Calculated properties

Formula & Symmetry & Case & Theory & Result \\
\hline
ordered In$_{0.4}$Al$_{0.6}$Sb & Imm2, #44 & (010) surface plane, film thickness 11.1 Å & hybrid DFT (HSE06) & calculated minimum direct band gap 1.690 eV \\
Ni2AuGa & - & (100) film, about 9 Å thick (on the ordered crystal's own axes), with Co for the outermost Ni & DFT (r2SCAN) & magnetic moment per atom 0.36 μB/atom \\
Rh$_2$Cd$_5$ & Pbam, #55 & neutral Ar interstitial, 28-atom supercell & vdW-DF3-opt2 & N(E) within ~0.4 eV of E$_F$ 0.381 states/eV per atom \\
Au$_2$Cu$_2$Sn$_3$Bi & P3m1, #156 & - & DFT (r2SCAN) & mean atomic volume 21.5 Å³/atom \\